DFT results

An In atom (bonded to 5 O; 3.91 Å from the defect) at interstitial H (charge -1; as H on metal; nearest metals Zn at 1.8 Å, Zn at 1.8 Å, Zn at 2.5 Å, Zn at 2.7 Å and In at 3.0 Å) in amorphous In-Ga-Zn oxide (In:Ga:Zn = 1:1:2) was studied in r2SCAN (remark: such values missed their lab check, which had only other elements; a learned potential made the glass; usually not the lowest form at this charge), where its quadrupole coupling C_Q of ¹¹⁵In equals 254 MHz and its field-gradient asymmetry η equals 0.66.
Within harmonic transition-state theory on RPBE//rev-vdW-DF2, adsorbed Al(CH3)2Cl2 splitting into adsorbed Al(CH3)Cl2 and CH3 on the η2-CuAl(001) slab (Al/Cu-terminated, axes b < c < a) is found to have a log10 of the forward rate constant in s⁻¹ (200 °C) of 4.4, a log10 of the forward rate constant in s⁻¹ (300 °C) of 5.6, a log10 of the forward rate constant in s⁻¹ (400 °C) of 6.4 and a log10 of the backward rate constant in s⁻¹ (300 °C, per site at unit coverages) of 1.4.
A C atom (bonded to 3 H and C; 3.5 Å above the adsorbate-free surface's top heavy atom; one of 3 alike) of intact adsorbed Si(OEt)4 on clean (0001) surface of β-Si3N4 (adsorption density 0.67 nm⁻²) was studied in PBEsol ΔSCF on r²SCAN+rVV10 geometries (remark: its lab check passed, but had no case like this; the surface is metastable, as it has a lower form; partly dissociated, with a bond stretched by over 18%), where its core-level C 1s binding energy (from the vacuum level of the adsorbate-free surface, calibrated to one measured line) equals 290.80 eV.
Within transition-state theory on rev-vdW-DF2//r²SCAN+rVV10, the etch step (*Si)2(*SiH)Si(NH2) + HCl(g) → (*Si)2SiCl(NH2) + *SiH2 (HCl breaking the Si-Si dimer bond) on slab of Si(100)-(2×1) with one NH2 and one H bonded to every dimer, NH2 lining one side of the row and H the other (A_cell = 1.18 nm²) (remark: r2SCAN+rVV10 missed its lab check on barriers; a higher saddle may lie on the way; a proton is already shared or passed in the adsorbed state) is found to have a log10 of the rate constant of crossing the barrier in s⁻¹ (from the adsorbed state, 25 °C) of -7.7, a log10 of the rate constant of crossing the barrier in s⁻¹ (from the adsorbed state, 250 °C) of 1.5 and a log10 of the rate constant of crossing the barrier in s⁻¹ (from the adsorbed state, 600 °C) of 6.5.
N on C's site at the Si core of the 90° Shockley partial in SiC (F-43m) (Burgers vector 1/6⟨112⟩, line along ⟨110⟩, glide plane (111), core structure: glide set, with the double-period reconstruction, one defect per 12.3 Å of line) was studied in HSE06 on r²SCAN geometries (remark: not checked against measurements), where its most stable charge state (at the core, Fermi level at mid-gap) equals 1 e and its most stable charge state (in the bulk, Fermi level at mid-gap) equals 1 e.
Si on P's site in zinc-blende GaP (F-43m) (charge -1, atom: P with 4 Ga at 2.34 to 2.37 Å, 3.9 Å from the defect) was studied in r2SCAN, where its Bader charge of P (ground state) equals -0.80 e and its change in the Bader charge of P (from the perfect crystal) equals 0.00 e.
An ordered monolayer of the carboxylic acid C13H26O2 (R-COOH → RCOO* + ½ H2, R = dodecyl) on pristine (110) facet of W (areal density 4.72 nm⁻², 1-molecule supercell) was studied in rev-vdW-DF2 (remark: not checked against measurements; a carboxylate has bent over, and binds through its carbon too), where its reaction energy per molecule (from the uncoated surface and the gas, negative if favourable) equals -3.16 eV and its reaction energy per area (from the uncoated surface and the gas, negative if favourable) equals -14.9 eV/nm².
The reaction O-H* + Si2Cl6 → O-Si(SiCl3)Cl2* + HCl (first ligand exchange; SiCl3 = trichlorosilyl) on La2O3 (0001) (hexagonal, hydroxylated, 10.0 OH/nm²) (in-plane supercell area 1.20 nm²) was studied in RPBE//r²SCAN+rVV10 (remark: r2SCAN+rVV10 missed its lab check on barriers; a higher saddle may lie on the way; a lower path may exist; the products lie above the transition state; the saddle covers only part of the step; the saddle may be that of another motion), where its activation barrier (largest rise from a minimum to a saddle) equals 0.00 eV and its transition-state energy (relative to the separated reactants) equals -0.84 eV.